Simulation summary

PBE predicts that CoIr<sub>2</sub>Ru (#12) (+1.6% biaxial (001) strain at constant perpendicular cell length) has a near-Fermi-level density of states (DOS, window half-width ≈ 0.2 eV) of 1.200 states/eV per atom, an average band velocity magnitude at E<sub>F</sub> of 4.021 10⁵ m/s, a spin polarisation of the electronic states near the Fermi level of -11.95 %, a maximum local spin moment of 1.399 Bohr magnetons, an energy relative to the unstrained structure of 14.42 meV/atom and a mean biaxial stress (tension positive) of 10.33 GPa.
PBEsol gives Au8S (F-43m) (at 2 GPa) a near-Fermi-level density of states (DOS, window half-width ≈ 0.2 eV) of 0.137 states/eV per atom.
r²SCAN predicts that SnBi<sub>2</sub>PbO<sub>6</sub> (#123) has a near-Fermi-level density of states (DOS, window half-width ≈ 0.2 eV) of 0.150 states/eV per atom.
RPBE predicts that AgInOTe (#156) has a near-Fermi-level density of states (DOS, window half-width ≈ 0.2 eV) of 0.444 states/eV per atom and an average band velocity magnitude at E<sub>F</sub> of 4.443 10⁵ m/s.
LDA predicts that HfWS<sub>2</sub>Te<sub>2</sub> (#187) (biaxially strained by -1% in the (0001) plane) has a near-Fermi-level density of states (DOS, window half-width ≈ 0.2 eV) of 0.409 states/eV per atom.
revPBE gives a 2D sheet of SnCuO<sub>2</sub> (remark: doubtful) a near-Fermi-level density of states (DOS, window half-width ≈ 0.2 eV) of 0.251 states/eV per atom.
PBE+SOC gives alpha-Sn (Fd-3m) a near-Fermi-level density of states (DOS, window half-width ≈ 0.2 eV) of 0.075 states/eV per atom.
PBE gives LaPt5 (P6/mmm) (-1.5% biaxial strain in the (0001) plane) (remark: doubtful) a near-Fermi-level density of states (DOS, window half-width ≈ 0.2 eV) of 0.615 states/eV per atom.
r²SCAN predicts that ordered Hf<sub>0.4</sub>Zr<sub>0.4</sub>Ti<sub>0.2</sub>N (#166) has a near-Fermi-level density of states (DOS, window half-width ≈ 0.2 eV) of 0.355 states/eV per atom.
PBE predicts that Cu3Au-type ZnPt<sub>3</sub> has a near-Fermi-level density of states (DOS, window half-width ≈ 0.2 eV) of 0.907 states/eV per atom and an average band velocity magnitude at E<sub>F</sub> of 4.274 10⁵ m/s.
PBE predicts that GeH4 (Cmcm) has a near-Fermi-level density of states (DOS, window half-width ≈ 0.2 eV) of 0.135 states/eV per atom.
PBEsol predicts that TaSnS2 (P63/mmc) has a near-Fermi-level density of states (DOS, window half-width ≈ 0.2 eV) of 0.314 states/eV per atom.